Simulation summary

We ran rev-vdW-DF2 on Pd$_{3}$Se$_{3}$Te in R3m and found that its calculated bandgap is 0.00 eV.
When CuP$_{3}$Si$_{2}$ in P3$_{1}$ (carriers: electrons) is calculated with HSE06 with spin-orbit coupling where it matters, over all directions, the electron effective mass is 0.37 m₀.
We ran DFT (r2SCAN) on GeO2 in P-31m and found that its net magnetization is 0.00 μ_B/atom.
When Au$_{2}$Cd$_{3}$ in Cmcm is calculated with DFT (r2SCAN), the cell volume per atom is 19.1 Å3/atom.
When GeSiAs2 in Cm is calculated with r2SCAN+rVV10, the formation energy from the elements is -0.08 eV/atom.
When AlAs$_{2}$KMg in Cccm is calculated with hybrid DFT (HSE06), the formation energy from the elements is -0.73 eV/atom.
When ferrielectric copper indium thiophosphate is calculated with r2SCAN+rVV10, an upper bound, the potential well depth ΔE of the polar state is 28.5 meV atom⁻¹ and the polarisation reversal barrier is 28.5 meV atom⁻¹.
We ran r2SCAN+rVV10 on LaPtRh$_{3}$SbTe$_{3}$Y$_{3}$ in Amm2 and found that its density ρ is 8.28 g/cm3 and its energy of cohesion is 5.51 eV/atom.